According to r2SCAN+rVV10, Ba(NO<sub>3</sub>)Cl (Pnma, no. 62) has a formation enthalpy of -1.70 eV/atom. At the r2SCAN level, Sr16Y7ScTa8O48 (I4/m) shows a net magnetization of 0.00 μB/atom.